r2SCAN+rVV10 shifted to the HSE06 gap predicts that TlYHgS3 (space group Cmcm) has a calculated onset above band gap of 0.41 eV, an onset of direct absorption at 10 per μm of 3.11 eV, a direct absorption at 589 nm of 0.00 per μm and an efficiency of an ideal solar cell 0.5 μm thick by direct absorption of 8.4 %. r2SCAN+rVV10 shifted to the HSE06 gap predicts that orthorhombic RbCeMnTe3 (space group Cmcm, #63) has a calculated onset above band gap of 0.13 eV, an onset of direct absorption at 10 per μm of 3.61 eV, a direct absorption at 589 nm of 0.00 per μm and an efficiency of an ideal solar cell 0.5 μm thick by direct absorption of 6.3 %.